DFT results

NaLi<sub>4</sub>NBr<sub>2</sub> (#166) by MACE-MPA-0 (machine-learned potential) -> lowest optical phonon at the zone centre (negative if imaginary) 67.09 cm⁻¹
Ba<sub>3</sub>Pt<sub>7</sub>Ga<sub>2</sub> intermetallic (#12) by HISS -> density of states within about 0.4 eV of the Fermi level 0.289 states/eV per atom